Calculated properties

| crystal | space group | method | θD from the mean sound velocity [K] | expt. |
|---|---|---|---|---|
| HfZrN (hafnium zirconium nitride) | P3m1 | DFT-PBEsol | 328.8 | - |
| anti-Ruddlesden-Popper Sr₄Sb₂O | - | DFT-PBEsol | 263.6 | - |
| V₆Mo₃ZnRu₂ intermetallic | Immm | DFT-PBEsol | 472.8 | - |
| Pb₅SSeTe₃ | R3m | DFT (LDA) | 205.7 | - |
| Sc₂TaNbO₈ (scandium tantalum niobium oxide) | P2 | DFT-PBEsol | 508.7 | - |
| BaPdZnAl intermetallic | R3m | DFT-HSE06 | 196.8 | - |
| PbCdSTe | R3m | DFT (LDA) | 135.9 | - |
| silver sulphide | Cmcm | DFT-PBEsol | 144.9 | Ag2S (α, monoclinic, P21/c): Debye temperature = 70 K |
| TiAg₄Al intermetallic | Cmmm | DFT-PBEsol | 247.6 | - |
| LaIrPt | P-6m2 | GAM | 194.6 | - |
| La₂PdZnO₆ (lanthanum palladium zinc oxide) | R3̄ | DFT-PBEsol | 380.2 | - |
| tungsten digermanide | I4/mmm | DFT-PBEsol | 461.0 | - |
| MgAg₂SiTe₄ | I4̄2m | DFT-PBEsol | 173.8 | - |
| MgCuAl intermetallic | Imma | vdW-DF2 | 396.2 | - |
| Ta3NbW2Mo2 | Pmm2 | DFT-PBEsol | 312.4 | - |
| InGa6As5Sb2 | Imm2 | DFT-PBEsol | 283.9 | - |